Computed values

crystal	case	method	remark	minimum energy thermochemically required for the reaction at 0 K [eV]
gas-phase dissociative ionization e⁻ + Ir(Me-amd)(C2H4) → Ir(C2H4)⁺ + Me-amd + 2 e⁻	Me-amd: N,N'-dimethylacetamidinato	B2GP-PLYP-D3(BJ)//ωB97X-D3(BJ)	not checked against measurements	11.47
electron-induced dipolar dissociation of gaseous CCl3O into Cl⁻ and COCl2⁺	parent molecule: trichloromethoxy radical	r2SCAN-D4//ωB97X-D3(BJ)	not checked against measurements	7.07
gas-phase electron-impact dissociative ionization SiCl3(OCH2CF3) + e⁻ → OCH2CF3⁺ (rearranged) + SiCl3 + 2e⁻	-	B2GP-PLYP-D3(BJ)//ωB97X-D3(BJ)	not checked against measurements	12.82
Cl-loss channel forming PH⁻ in DEA to gaseous PHCl	-	ωB97M-V//ωB97X-D3(BJ)	not checked against measurements	2.39
H2O⁺ + Al⁻ ion-pair channel in gas-phase electron–Al(OH2) collisions	-	B2GP-PLYP-D3(BJ)//ωB97X-D3(BJ)	not checked against measurements; a structure keeps a stray imaginary mode; the neutral has a lower form	12.48
gas-phase dissociative ionization e⁻ + AlMe2(GeH3) → AlMe2 + GeH3⁺ + 2 e⁻	-	ωB97M-V//ωB97X-D3(BJ)	not checked against measurements	10.92
gas-phase dissociative ionization e⁻ + SiMeCl2 → SiMeCl + Cl⁺ + 2 e⁻	-	CCSD(T)//ωB97X-D3(BJ)	not checked against measurements	16.19
gas-phase dissociative electron attachment e⁻ + AlMe2(CF3) → AlMe(CF3)⁻ + CH3	-	r2SCAN-D4//ωB97X-D3(BJ)	not checked against measurements	1.76
electron-induced dipolar dissociation (DD) of an isolated AuI molecule into Au⁺ and I⁻	-	PBE0-D3(BJ)//ωB97X-D3(BJ)	not checked against measurements; includes a large, rough spin-orbit shift	8.65
dissociative electron ionisation of isolated Sc(NH2) (products: Sc⁺, NH2, 2 e⁻)	-	B2GP-PLYP-D3(BJ)//ωB97X-D3(BJ)	not checked against measurements; spin-contaminated	10.03
gas-phase dissociative electron attachment e⁻ + SnMe(OMe)3 → Sn(OMe)3⁻ + CH3	-	PBE0-D3(BJ)//ωB97X-D3(BJ)	not checked against measurements	-0.22
gas-phase dissociative electron attachment e⁻ + Ru(acac)2(CO)2 → Ru(acac)(CO)2 + acac⁻	acac: acetylacetonato	ωB97M-V//ωB97X-D3(BJ)	not checked against measurements	0.48
electron-impact cracking of VO(OH)2 gas to VO(OH)⁺ + OH + 2e⁻	-	r2SCAN-D4//ωB97X-D3(BJ)	not checked against measurements; an electronic state is unsure	12.85
gas-phase dissociative ionization e⁻ + NEt → C2H5⁺ + N + 2 e⁻	parent molecule: ethylnitrene	PBE0-D3(BJ)//ωB97X-D3(BJ)	not checked against measurements	11.42
gas-phase ion-pair formation e⁻ + Sc(vinyl)Cl2 → Sc(vinyl)Cl⁺ + Cl⁻ + e⁻	-	ωB97M-V//ωB97X-D3(BJ)	not checked against measurements	7.99
RhBr2 + O⁻ channel of DEA to gaseous RhOBr2	-	B2GP-PLYP-D3(BJ)//ωB97X-D3(BJ)	not checked against measurements	2.83
gas-phase dissociative ionization e⁻ + CoCp(CO)(N2) → Co(CO)(N2)⁺ + Cp + 2 e⁻	-	r2SCAN-D4//ωB97X-D3(BJ)	not checked against measurements; a ground state's spin is unsure	10.54
dissociative ionization of gaseous Si(OH)2 by electron impact to give Si(OH) + OH⁺ + 2 e⁻	-	PBE0-D3(BJ)//ωB97X-D3(BJ)	not checked against measurements	18.13
gas-phase dissociative electron attachment e⁻ + Ge(NHMe)(NEtMe) → Ge(NEtMe)⁻ + NHMe	-	PBE0-D3(BJ)//ωB97X-D3(BJ)	not checked against measurements; a ground state's spin is unsure	2.77
gas-phase dissociative ionization e⁻ + TiMeCl → TiCl + CH3⁺ + 2 e⁻	-	B2GP-PLYP-D3(BJ)//ωB97X-D3(BJ)	not checked against measurements	12.47
the gas-phase ion-pair formation e⁻ + HfCpH3 → HfH3⁺ + Cp⁻ + e⁻	-	PBE0-D3(BJ)//ωB97X-D3(BJ)	not checked against measurements	10.49
gas-phase dissociative electron attachment e⁻ + AlHMe2 → AlMe2⁻ + H	-	CCSD(T)//ωB97X-D3(BJ)	not checked against measurements	2.65
the gas-phase ion-pair formation e⁻ + InHCl → InH⁺ + Cl⁻ + e⁻	-	PBE0-D3(BJ)//ωB97X-D3(BJ)	not checked against measurements	7.18
gas-phase ion-pair formation e⁻ + GaCl(OEt) → GaCl⁻ + OEt⁺ (rearranged) + e⁻	-	B2GP-PLYP-D3(BJ)//ωB97X-D3(BJ)	not checked against measurements	7.66
ion-pair production in the gas phase (e + Ga(NCO)2 → Ga(NCO)⁺ + NCO⁻ + e)	-	B2GP-PLYP-D3(BJ)//ωB97X-D3(BJ)	not checked against measurements	8.36
electron-induced dipolar dissociation of gaseous OsOCl3 into O⁻ and OsCl3⁺	-	CCSD(T)//ωB97X-D3(BJ)	not checked against measurements; some of this molecule's thresholds have a large triples correction	12.58
dissociative electron capture by NiBr yielding Ni⁻ + Br in the gas phase	-	B2GP-PLYP-D3(BJ)//ωB97X-D3(BJ)	not checked against measurements; includes a large, rough spin-orbit shift	2.38
gas-phase electron-impact ion-pair formation e⁻ + (InF3)2 → InF3⁺ + InF3⁻ + e⁻	-	ωB97M-V//ωB97X-D3(BJ)	not checked against measurements	12.54
electron-induced dipolar dissociation of gaseous CoO(OH)2 into O⁻ and Co(OH)2⁺	-	ωB97M-V//ωB97X-D3(BJ)	not checked against measurements; unsure, as CCSD(T) disagrees	9.95
electron-induced dipolar dissociation of gaseous TaF3Cl2 into F⁻ and TaF2Cl2⁺	-	CCSD(T)//ωB97X-D3(BJ)	not checked against measurements	9.76
Au(PF3) + Cl⁻ channel of DEA to gaseous AuCl(PF3)	-	ωB97M-V//ωB97X-D3(BJ)	not checked against measurements	0.94
SnF2 + I⁻ channel of DEA to gaseous SnF2I	-	B2GP-PLYP-D3(BJ)//ωB97X-D3(BJ)	not checked against measurements	-2.39